First-principles data

gallium antimonide (F-43m), under a constant hydrostatic tension of 2 GPa, in shear on (111) along [11-2], other stresses relaxed, stress and strain counted from the hydrostatic state by r²SCAN → true shear stress (at 1.4% shear strain) 0.38 GPa, true shear stress (at 3.5% shear strain) 0.92 GPa, true shear stress (at 7% shear strain) 1.74 GPa, true shear stress (at 10.5% shear strain) 2.44 GPa, true shear stress (at 14% shear strain) 3.03 GPa, true shear stress (at 17.5% shear strain) 3.51 GPa
the reaction Rh(C2H4)2(Cp)* → Rh(cyclo[CCHCHCHCH])(C2H4)2* + H* on Rh(111) precovered with 7.6 CO per nm², 1.57 nm² cell by harmonic transition-state theory on r2SCAN+rVV10//rev-vdW-DF2 (remark: the same calculation in rev-vdW-DF2 missed its lab check on clean surfaces' barriers; the slab's lower magnetic state isn't used; may be too fast, as any rise to the separated fragments isn't counted) → log10 of the forward rate constant in s⁻¹ (200 °C) 3.9, log10 of the forward rate constant in s⁻¹ (300 °C) 5.5, log10 of the forward rate constant in s⁻¹ (400 °C) 6.7
amorphous InZnO_x (In/Zn = 2/1), Zn atom (bonded to 4 O; 3.75 Å from the defect) at an O vacancy (charge +2; the missing O was bonded to 1 In and 3 Zn; nearest metals Zn at 1.8 Å, Zn at 2.0 Å, In at 2.7 Å, Zn at 2.7 Å and In at 3.3 Å) by r²SCAN (remark: not checked against measurements; a learned potential made the glass; without the cell's charged background, about 0.2 eV higher per unit of positive charge; with the core hole its sign may differ) → initial-state Zn 1s binding-energy shift (relative to its element's mean in the defect-free film) 0.34 eV, initial-state Zn 1s binding-energy shift (relative to the same atom without the defect) 0.48 eV
intact Si-N bond near the interface of nitrogen-treated SiO2 on Si(110), 0.2 Å into the amorphous SiO2 from interface 1, total charge 0, reaction: Si-N + H2 → Si-H + H-N by r²SCAN (remark: one path at one site in one model; may include a change elsewhere in the stack; only H's modes are counted; not checked against measurements) → zero-point correction to the forward barrier (with hydrogen) -0.023 eV, zero-point correction to the forward barrier (with deuterium) -0.017 eV, zero-point correction to the reverse barrier (with hydrogen) -0.120 eV, zero-point correction to the reverse barrier (with deuterium) -0.085 eV, zero-point correction to the reaction energy (with hydrogen) 0.097 eV, zero-point correction to the reaction energy (with deuterium) 0.069 eV
Ru substituting for Sc at the coincidence interface of Al3Sc(111) with N-terminated wurtzite AlN(000-1), one solute atom per 1.16 nm², matched at 4:13 surface cells, rotated by 13.9°, AlN strained by 3.2% and 3.2% by RPBE (remark: not checked against measurements; an idealized interface, with no sites tried inside the AlN) → segregation energy from a substitutional site in bulk Al3Sc (negative if bound) (most stable site) -1.02 eV
Hf_Mo in MoSi2(110) (tetragonal, Mo/Si termination, site depth 2.3 Å) by rev-vdW-DF2 → height of Hf above the clean surface's top atoms -2.16 Å, displacement of Hf from the lattice site 0.15 Å, distance from Hf to the nearest Si 2.67 Å, distance from Hf to the nearest Mo 3.07 Å, Bader charge of Hf 1.18 e, largest displacement of a host atom 0.25 Å
AsIn4P3 (P-43m), Ar interstitial (Ar_i), an ordered alloy by r2SCAN+rVV10 with HSE06 band edges (remark: the carriers may be the host's own; a lower state may be missing; a charge may not be stable) → transition level above valence band (+2/0) 0.25 eV, transition level below conduction band (+2/0) 0.90 eV
B_Ti in TiSi(210) (Si/Ti-terminated, site depth 0.4 Å), axes b < c < a, B relaxes off the site by rev-vdW-DF2 (remark: this method missed its lab check on pure metals) → substitution energy (B taken from gaseous BH3 minus 3/2 H2, Ti returned to solid Ti) 1.23 eV, segregation energy (from the like site 5.1 Å deep, negative if this site is favored) -1.43 eV
XeF2/α-cristobalite SiO2(101) with 4.9 F nm⁻², coverage 0.61 per nm², intact by r2SCAN+rVV10 (remark: not checked against measurements) → adsorption energy (negative if bound) -0.38 eV
hydroxylated monoclinic ZrO2 (-111) facet with 4.5 μ-OH groups per nm², C atom (bonded to 3 H and In; 1.3 Å above the adsorbate-free surface's top heavy atom) of intact adsorbed InMe3, coverage 0.75 per nm² by r2SCAN ΔSCF on r2SCAN+rVV10 geometries (remark: not checked against measurements; a bond of the surface opens) → core-level C 1s binding-energy shift (relative to C bonded to 3 H and In in gaseous InMe3) -1.30 eV, initial-state part of the C 1s shift (relative to C bonded to 3 H and In in gaseous InMe3) 0.00 eV, final-state (screening) part of the C 1s shift (relative to C bonded to 3 H and In in gaseous InMe3) -1.30 eV
perovskite SrTiO3:Ba (4 Ba_Sr per 8 f.u.), one quasi-random cell, (110) film at -2% biaxial strain, space group Ama2, pseudocubic axes a ≤ b, single domain at 0 K and fixed strain by r2SCAN+rVV10 with PBEsol's Born charges and ε∞ (remark: this method missed its lab check; for one orientation of the dopants; seems to include a switch that may be irreversible; the cell is polar, so this may be a frozen ferroelectric's response; omits the quantum motion that keeps real SrTiO3 non-polar) → permittivity between fields of ±1 MV/cm (normal to the film) 355, polarization induced by 1 MV/cm (normal to the film, in the stiffer sense) 5.25 μC/cm², energy density stored at 1 MV/cm (normal to the film, in the stiffer sense) 2.46 J/cm³
molybdenum (Im-3m), ordered alloy with Pb substituting for 1 of 16 Mo atoms, neutral Mo15Pb cell of symmetry Pm-3m by r²SCAN → mean lattice constant a (of the host's cell) 3.179 Å